K2ReCl3Br3 [R3m, No. 160], [0001]–[1-100] shear strain: +4.5%
functional: PW91
calculated band gap E_g: 1.00 eV